interface between TiAl(101) and LaAlO₃(101̄0) by r²SCAN+rVV10 (remark: this method failed a lab check: a work of adhesion's change between two substrates) -> work of separation (WoS) 1.54 J m⁻², work of adhesion (lesser of the work of separation and twice the metal surface energy) 1.54 J m⁻², Young's contact angle 104 °
MgZr₃N in Cmcm by DFT (r2SCAN) -> elastic shear modulus 66 GPa, Young's modulus E 164 GPa
Hf₆NiAlSb in P6̄2c by DFT (r2SCAN) -> bulk modulus 131 GPa
P63/mmc Nd(0001) on Fm-3m CaF2(111), fit 2 by r²SCAN+rVV10 with HSE06 band edges (remark: this method failed a lab check: a barrier's change between two metals on one substrate; 4f levels left out) -> electron Schottky barrier 1.73 eV, hole Schottky barrier 7.76 eV
monoclinic ScAl₃N₄(010) [wurtzite (11-20)] covered by orthorhombic RuAs₂(010) by r²SCAN+rVV10 -> work of interfacial separation 1.31 J m⁻², shortest distance across the interface 1.87 Å, interface dipole barrier 1.36 eV
cubic NaBr(100)/SiC(110) (F4̄3m) interface by r²SCAN+rVV10 with HSE06 band edges -> VBO (NaBr relative to SiC) -1.42 eV, CBO (NaBr relative to SiC) 1.70 eV
ML WSe₂/NbS₂ interface by r²SCAN+rVV10 with HSE06 band edges (remark: this method failed a lab check: a barrier's change between two contacts, against spectra) -> electron Schottky barrier 1.91 eV, hole Schottky barrier -0.157 eV
β-TeO₃ by DFT (r2SCAN) -> electronic part of the relative permittivity at the r²SCAN level 4.53
super-tetragonal BiFeO₃ by r²SCAN+U -> film strain on (0001) sapphire for the best lattice match with symmetry preserved 3.5 %, smallest supercell area matching sapphire(0001) to within 2% 133 Å², in-plane strain for the best simple symmetry-conserving match to the silicon (001) substrate 3.5 %, epitaxial strain on sapphire(0001) (best simple lattice match) 3.5 %
hexagonal YGa₂(101̄1) contact to orthorhombic KNbO₃(010) by r²SCAN+rVV10 with HSE06 band edges (remark: this method failed a lab check: a barrier's change between two metals on one substrate) -> electron Schottky barrier -0.195 eV, hole Schottky barrier 3.49 eV
Ti₂ReCo in Fm3̄m, partner: MgO(001) by r²SCAN+rVV10 -> W_adh with MgO(001) (DFT, r²SCAN+rVV10) 2.42 J m⁻², r2SCAN+rVV10 wetting ratio with MgO(001) 0.34
interface between Mo(110) and corundum-type Al₂O₃(011̄2) by r²SCAN+rVV10 with HSE06 band edges -> electron Schottky barrier 3.68 eV
Re/GaAs(110) metal-semiconductor junction by DFT (r2SCAN) -> interfacial energy σ 1.73 J m⁻²
P63/mmc BN(0001) on Pmc21 ScAlN2(010) [wurtzite (10-10)] by r²SCAN+rVV10 with HSE06 band edges -> VBO (BN relative to ScAlN₂) -1.86 eV, CBO (BN relative to ScAlN₂) -0.558 eV
fcc Cu(110) contact to hexagonal AlN(112̄0) by r²SCAN+rVV10 with HSE06 band edges (remark: this method failed a lab check: a barrier's change between two metals on one substrate) -> electron Schottky barrier 3.01 eV, hole Schottky barrier 2.63 eV
MoSe₂/ZrS₂ van der Waals heterostructure by r²SCAN+rVV10 -> interlayer binding energy 15.5 meV/Å^2, d_int 3.43 Å, interfacial dipole step ΔV -0.0956 eV
Si₀.₁₈₇₅Ge₀.₈₁₂₅/Si₀.₁₈₇₅Ge₀.₇₁₈₇₅Sn₀.₀₉₃₇₅ heterojunction (substrate: Si₀.₅Ge₀.₅(001)) by HSE06 with spin–orbit coupling -> CBO (Si₀.₁₈₇₅Ge₀.₇₁₈₇₅Sn₀.₀₉₃₇₅ relative to Si₀.₁₈₇₅Ge₀.₈₁₂₅) -0.0659 eV, VBO (Si₀.₁₈₇₅Ge₀.₈₁₂₅ relative to Si₀.₁₈₇₅Ge₀.₇₁₈₇₅Sn₀.₀₉₃₇₅) -0.217 eV, theoretical energy gap of Si₀.₁₈₇₅Ge₀.₈₁₂₅ 0.812 eV, theoretical energy gap of Si₀.₁₈₇₅Ge₀.₇₁₈₇₅Sn₀.₀₉₃₇₅ 0.529 eV
orthorhombic Zr₂Se(010) covered by bcc Li(110) by r²SCAN+rVV10 -> work of interfacial separation 1.58 J m⁻², shortest distance across the interface 2.53 Å, work function difference (Li minus Zr₂Se) -0.433 eV
Al₀.₀₆₂₅Ga₀.₉₃₇₅As₀.₅₆₂₅Sb₀.₄₃₇₅/In₀.₂₅Al₀.₅₆₂₅Ga₀.₁₈₇₅As heterojunction (substrate: InP(001)) by HSE06 with spin–orbit coupling -> CBO (In₀.₂₅Al₀.₅₆₂₅Ga₀.₁₈₇₅As relative to Al₀.₀₆₂₅Ga₀.₉₃₇₅As₀.₅₆₂₅Sb₀.₄₃₇₅) 0.160 eV, VBO (Al₀.₀₆₂₅Ga₀.₉₃₇₅As₀.₅₆₂₅Sb₀.₄₃₇₅ relative to In₀.₂₅Al₀.₅₆₂₅Ga₀.₁₈₇₅As) 0.563 eV, theoretical energy gap of Al₀.₀₆₂₅Ga₀.₉₃₇₅As₀.₅₆₂₅Sb₀.₄₃₇₅ 0.764 eV, theoretical energy gap of In₀.₂₅Al₀.₅₆₂₅Ga₀.₁₈₇₅As 1.49 eV
CdSe/CdS heterojunction (substrate: CdS₀.₅Se₀.₅(110)) by HSE06 with spin–orbit coupling -> CBO (CdS relative to CdSe) 0.00914 eV, VBO (CdSe relative to CdS) 0.574 eV, theoretical energy gap of CdSe 1.35 eV, theoretical energy gap of CdS 1.94 eV
cubic ZnS(110) covered by trigonal TiTe₂(0001), lattice match 3 by r²SCAN+rVV10 -> shortest distance across the interface 3.49 Å, interface dipole barrier -0.0430 eV
tetragonal SnO₂(110) covered by trigonal NiTe₂(0001), lattice match 3 by r²SCAN+rVV10 (remark: this method failed a lab check: work of separation) -> work of interfacial separation 0.699 J m⁻²
interface between Cr(110) and SrHfO₃(001) by r²SCAN+rVV10 -> metal–substrate distance 1.40 Å
ZnGa₂GeP₄ (103) surface in I4̄2m by DFT (r2SCAN) -> surface energy 1.03 J m⁻²
rhombohedral Al₂O₃(0001)/hexagonal MoS₂(0001) interface, lattice match 2 by r²SCAN+rVV10 with HSE06 band edges -> VBO (Al₂O₃ relative to MoS₂) -1.51 eV, CBO (Al₂O₃ relative to MoS₂) 5.24 eV
cubic Xe(100)/cubic ScN(100) interface by r²SCAN+rVV10 with HSE06 band edges -> VBO (Xe relative to ScN) -4.25 eV, CBO (Xe relative to ScN) 1.80 eV
Pm-3m ZrRu(110) on Fm-3m CaO(100) by r²SCAN+rVV10 with HSE06 band edges (remark: this method failed a lab check: a barrier's change between two metals on one substrate) -> electron Schottky barrier 1.45 eV, hole Schottky barrier 3.87 eV
Na₄TeO₅ in P1̄ by DFT (r2SCAN) -> magnetic moment 0.00 μB per atom
In₀.₄₃₇₅Ga₀.₅₆₂₅As/Al₀.₅₆₂₅Ga₀.₄₃₇₅As heterojunction (substrate: GaAs(001)) by HSE06 with spin–orbit coupling -> CBO (Al₀.₅₆₂₅Ga₀.₄₃₇₅As relative to In₀.₄₃₇₅Ga₀.₅₆₂₅As) 0.686 eV, VBO (In₀.₄₃₇₅Ga₀.₅₆₂₅As relative to Al₀.₅₆₂₅Ga₀.₄₃₇₅As) 0.486 eV, theoretical energy gap of In₀.₄₃₇₅Ga₀.₅₆₂₅As 0.784 eV, theoretical energy gap of Al₀.₅₆₂₅Ga₀.₄₃₇₅As 1.96 eV
rhombohedral MgTiO₃(0001) covered by SiO₂(101) (I4̄2d) by r²SCAN+rVV10 -> shortest distance across the interface 1.94 Å
rock-salt KF(100)/cubic MgSe(100) interface by r²SCAN+rVV10 with HSE06 band edges -> VBO (KF relative to MgSe) -5.92 eV, CBO (KF relative to MgSe) -0.0616 eV
Fm-3m Cu(111) on R-3m Ba3P2O8(0001) by r²SCAN+rVV10 -> shortest distance across the interface 3.19 Å, interface dipole barrier 1.40 eV